First-principles data

orthorhombic Ga2AlAs3 in Cmc2_1 was studied in PBEsol (remark: doubtful), where its direction-averaged optical dielectric constant equals 11.65, its directionally averaged lattice thermal conductivity κL at 300 K equals 26.31 W/(m·K), its mean κ_lat of the monoisotopic crystal at T = 300 K equals 26.61 W/(m·K) and its polarization-averaged long-wavelength refractive index equals 3.414.